- KPdH4 (P4/mmm), wavelength: 633, thickness: 10: r2SCAN+rVV10 b* color value (+ yellow, − blue) 4, C* 10, fraction of incident solar radiation absorbed by a flat surface 45 %, visible light transmittance of a 10 nm thick film 68 %, width of the energy window where the principal components of Re ε differ in sign 1.58 eV